Computed values

crystal & space group & case & theory & remark & result \\
\hline
Y2RuZn & P4/mmm & - & WC & doubtful & ⟨v_F⟩ 4.474 10⁵ m/s \\
ZrAuGe2 & P4/mmm & - & OFR2 & doubtful & ⟨v_F⟩ 6.002 10⁵ m/s \\
AgCu & Pm-3m & at the lattice parameters of PdCu & vdW-DF3-opt2 & doubtful & ⟨v_F⟩ 11.09 10⁵ m/s \\
Ca3Cd & Pm-3m & - & r2SCAN & doubtful & ⟨v_F⟩ 3.259 10⁵ m/s \\
CaSn2As & P4/mmm & - & PBEsol+D3(BJ) & doubtful & ⟨v_F⟩ 7.848 10⁵ m/s \\
CdNbNi2 & P4/mmm & at the lattice parameters of CdNbPt2 & r²SCAN+rVV10 & doubtful & ⟨v_F⟩ 3.757 10⁵ m/s \\
L12 PtPd3 & Pm-3m & -1% biaxial strain in the (001) plane & PBEsol & doubtful & ⟨v_F⟩ 2.617 10⁵ m/s \\
LaLuS2 & R3m & - & AM05 & doubtful & ⟨v_F⟩ 4.060 10⁵ m/s \\
LaRu & P63/mmc & - & HSEsol & - & ⟨v_F⟩ 7.923 10⁵ m/s; Hill-averaged shear modulus G_H 26.94 GPa; Young's modulus (Voigt–Reuss–Hill average) 74.01 GPa; elastic constant C11 123.0 GPa; elastic constant C12 79.39 GPa; elastic constant C13 63.20 GPa \\
AuB & P4/nmm & at the lattice parameters of IrB & HSEsol & doubtful & ⟨v_F⟩ 7.737 10⁵ m/s \\
ZrS & P4/nmm & +0.8% biaxial strain in the (110) plane & PBEsol & doubtful & ⟨v_F⟩ 4.966 10⁵ m/s \\
LaAlGe & P-6m2 & - & HSE06 & doubtful & ⟨v_F⟩ 4.657 10⁵ m/s \\
ordered Sn0.5Ge0.25Si0.25 & Cm & - & PBEsol & doubtful & ⟨v_F⟩ 8.420 10⁵ m/s \\
Zr2TiAu & P4/mmm & +0.8% biaxial strain parallel to (100) & optB86b-vdW & doubtful & ⟨v_F⟩ 2.653 10⁵ m/s \\
ScRhAu2 & P4/mmm & - & r2SCAN & doubtful & ⟨v_F⟩ 4.816 10⁵ m/s \\
Pt3Au & Cmmm & - & TM & doubtful & ⟨v_F⟩ 3.764 10⁵ m/s \\
ordered ScGa0.5Al0.5 & Fm-3m & - & r2SCAN & doubtful & ⟨v_F⟩ 3.673 10⁵ m/s \\
Cd2AgZn & P4mm & at the lattice parameters of Au2AgZn & AM05 & doubtful & ⟨v_F⟩ 12.38 10⁵ m/s \\
ZrAgZn & P-6m2 & - & TPSS & - & ⟨v_F⟩ 3.966 10⁵ m/s \\
HfZrLiAg & P4mm & - & r2SCAN & doubtful & ⟨v_F⟩ 4.558 10⁵ m/s \\
NbMo3 & P4/mmm & - & PBEsol & doubtful & ⟨v_F⟩ 6.766 10⁵ m/s \\
AuPd & I41/amd & - & HSE06 & doubtful & ⟨v_F⟩ 7.721 10⁵ m/s \\
MgZr3 & I4/mmm & +1.5% biaxial strain in the (001) plane, other dimensions held & LDA & doubtful & ⟨v_F⟩ 2.377 10⁵ m/s \\
Ba2SrNa & Cmmm & at the lattice parameters of Ba2SrCa & PBEsol & doubtful & ⟨v_F⟩ 2.772 10⁵ m/s \\
MoGeO2 & C2/m & - & TPSS & - & ⟨v_F⟩ 6.232 10⁵ m/s \\
NiSn2 & Fm-3m & - & r2SCAN & doubtful & ⟨v_F⟩ 9.038 10⁵ m/s \\
RhPt3 & P4/mmm & - & PBEsol & doubtful & ⟨v_F⟩ 3.194 10⁵ m/s \\
FeSi & Pm-3m & +2% biaxial strain parallel to (110) & PBEsol & doubtful & ⟨v_F⟩ 1.563 10⁵ m/s \\
LaAlSn & P-6m2 & - & LDA & doubtful & ⟨v_F⟩ 3.559 10⁵ m/s \\
W2CuAl & Pmmm & - & BEEF-vdW & doubtful & ⟨v_F⟩ 4.246 10⁵ m/s \\
LaTi2Ni & P4/mmm & - & optB86b-vdW & doubtful & ⟨v_F⟩ 2.140 10⁵ m/s \\
BaSrAu2 & P4/mmm & - & LDA+SOC & doubtful & ⟨v_F⟩ 4.225 10⁵ m/s \\